At the a search for surface states (r2SCAN) level, monoclinic Ti4As2O11 in C2/c shows a theoretical extent of unoccupied surface states into the band gap of 0.00 eV, a theoretical intrusion of filled surface bands into the bulk gap of 0.45 eV and a theoretical energy range of the band gap covered by surface states of 0.46 eV.